Computed values

KNbO3 (Fd-3m), Hf substituting for Nb, 1 in 8
functional: SCAN0
calculated ε(lowest unoccupied) − ε(highest occupied): 0.000 eV
net spin magnetisation per cell: 1 μ_B
max. atomic spin moment m_s: 0.094 μ_B

ordered ZnSe₀.₃₇₅Te₀.₆₂₅ (P3m1), substitutional antimony impurity at the selenium site (site 3 of 3), 1 in every 9 substituted
functional: DFT-LDA
calculated ε(lowest unoccupied) − ε(highest occupied): 0.000 eV

InAl₂P₂As (P6₃mc), substitutional silicon impurity at the arsenic site, 1 in every 8 substituted
functional: DD-RSH-CAM
calculated ε(lowest unoccupied) − ε(highest occupied): 0.000 eV

HfCrRuAl (F-43m), neutral vacancy on the ruthenium sublattice, 32-atom supercell
functional: DFT-LDA
remark: doubtful: the moment doesn't fit the electron count, so bands are partly filled on this k-mesh
calculated ε(lowest unoccupied) − ε(highest occupied): 0.000 eV